HSE06 on r²SCAN geometries predicts that C-doped BP (F-43m, 6.25% of B sites substituted, 2.7×10²¹ cm⁻³) (periodic array of neutral dopants, at the undoped r2SCAN lattice, no spin-orbit coupling) (remark: not checked against measurements) has a dopant scattering potential for electrons (rms matrix element times cell volume, between states 1.39 Å⁻¹ apart and 0.10 eV from the band edge) of 69 eV Å³.
optB88-vdW//rev-vdW-DF2 predicts that SiH2I on Si-terminated NbSi2(10-12) with 16.9 Nb atoms per nm² preadsorbed (1.53 nm² cell) (remark: the same calculation in rev-vdW-DF2 missed its lab check on clean surfaces; an adsorbed state may be short-lived; the layer has a lower arrangement that the search missed; the layer is metastable) has a formation energy (against SiH4(g), HI(g) and H2(g)) of -2.96 eV.
DFT (r2SCAN) gives oxygen vacancy with incorporated hydrogen near the interface between amorphous HfO2 and the amorphous Al2O3 beneath it (0.1 Å into the amorphous Al2O3 from interface 1) (remark: one site in one model; the passivant doesn't stay bonded at the defect; its depth differs with its charge; the same calculation in HSE06 missed its lab check) a transition level above valence band of amorphous HfO2 (+3/+1) of 2.62 eV.
DFT (r2SCAN) gives an O atom (bonded to 3 Ga; 3.77 Å from the defect) at interstitial H (charge +1; as a hydroxyl; nearest metals Ga at 2.3 Å, Zn at 2.3 Å, Ga at 2.6 Å, Ga at 2.7 Å and Ga at 2.8 Å) in amorphous gallium zinc oxide with an atomic Ga:Zn ratio of 5:1 (remark: such values missed their lab check; a learned potential made the glass; includes a lasting rearrangement of the glass) a quadrupole coupling C_Q of ¹⁷O of 5.74 MHz and a field-gradient asymmetry η of 0.36.